Calculated properties

MnFeAl [P4/nmm] by HSE06 (remark: doubtful: it includes the strain energy of another functional's geometry) -> formation enthalpy 0.28 eV per atom
germanium oxide [Pnma], Ga_{Ge}, on 1 of 8 sublattice sites by DD-r2SCANH (remark: doubtful: the run may have ended in a false, metastable or unconverged electronic or spin state) -> calculated largest eigenvalue gap in the neighborhood of the Fermi level 3.707 eV, calculated HOMO-LUMO gap 0.000 eV, maximum local spin moment 0.556 Bohr magnetons [experiment: undoped GeO2 (rutile, P42/mnm): band gap 4.6 eV]
Hf3Ni2Si4 (110) surface [C2/m], thickness t = 10.7 Å by r2SCAN -> average nearest-neighbor distance 2.374 Å, slab thickness d between the centres of the outermost atoms 9.416 Å, shortest interatomic distance 2.184 Å
In2AlP2As [P1] by PET-OMat-S (machine-learned potential) -> cell volume per atom 25.3 Å³ per atom
hafnium tungstate [P-3m1], two-dimensional structure, thickness of 3 layers by rVV10 -> calculated band-gap energy 3.66 eV
MgZn2O3 (11-20) surface [P-3m1], thickness t = 9.0 Å by TM -> E_vac − E_VBM 5.03 eV
SbFeO2F2 [C2/c], Hf_{Sb}, on 1 of 6 sublattice sites by vdW-DF2 (remark: doubtful) -> total magnetization of the cell 0.067 Bohr magnetons, maximum local spin moment 3.854 Bohr magnetons
RuNiCu8Al2 [P3m1] by r2SCAN+rVV10 -> near-Fermi-level density of states (DOS, window half-width ≈ 0.4 eV) 0.508 states/eV per atom